Calculated properties

r2SCAN meta-GGA predicts that Ag5Au2Zn4 [C2/m] has a Drude plasma energy ħΩ_p of 7.56 eV, an rms Fermi velocity ⟨v_F²⟩^(1/2) of 12.3 ×10⁵ m/s, a ρλ of 10.9 ×10⁻¹⁶ Ω m², a smallest principal plasma frequency of 6.92 eV, a largest principal plasma frequency of 7.89 eV and a ρλ product along the best axis of 10.1 ×10⁻¹⁶ Ω m².